r²SCAN predicts that hexagonal Cr2S3 in No. 182 has a largest atomic moment of 2.64 μB, a magnetisation of 0.00 T and a lead of parallel spins over the best other order of -94 meV per magnetic atom. When Cr2S3 (β, R-3) is measured, the ordered moment is 1.36 μB (for Cr, 4.2 K, Cr II site).